Simulation summary

Q: What does r2SCAN+U give for Cs$_{3}$NiSiO$_{5}$ (P2$_{1}$)?
A: The V/N is 21 A^3/atom.

Q: What does DFT-PBE give for KSbS$_{2}$ (C2/c)?
A: The V/N is 31 A^3/atom.